We ran r2SCAN+rVV10 on an α-In2Se3-type monolayer of Ga2S3 (at -1% biaxial strain, uniform polarization reversal at fixed lattice, starting with the fourfold metal below and sixfold above, s is the path length over all atoms) (remark: not checked against measurements) and found that its energy relative to the start at s = 0.34 Å is 9.8 meV per 5-atom cell, its energy relative to the start at s = 0.68 Å is 32.9 meV per 5-atom cell, its energy relative to the start at s = 1.02 Å is 65.3 meV per 5-atom cell, its energy relative to the start at s = 1.35 Å is 93.3 meV per 5-atom cell, its energy relative to the start at s = 1.67 Å is 108.5 meV per 5-atom cell and its energy relative to the start at s = 1.96 Å is 110.1 meV per 5-atom cell.